At the r2SCAN on HSE06 geometries level, a substitutional ruthenium impurity at the aluminum site in α-Al2O3 (charge +2, spin 3/2, about C3 symmetry, nucleus: Al with 6 O at 1.82 to 2.05 Å, 3.6 Å from the atom with the most spin, mean of 3 alike) (remark: the isotropic part lacks core polarization) shows an isotropic hyperfine parameter a for ²⁷Al of 1.42 MHz and an axial part b of the aluminum-27 hyperfine interaction (A∥ = A_iso + 2b) of 0.66 MHz.

According to HSE, a substitutional carbon impurity at the nitrogen site adjacent to a substitutional yttrium impurity at the aluminum site in AlN (charge 0, spin 1/2, about C3v symmetry, nucleus: Al with 4 N at 1.88 to 1.89 Å, 4.19 Å from the atom with the most spin, mean of 6 alike) (remark: the isotropic part lacks core polarization) has an isotropic hyperfine parameter a for ²⁷Al of 0.72 MHz and an axial part b of the aluminum-27 hyperfine interaction (A∥ = A_iso + 2b) of 0.49 MHz.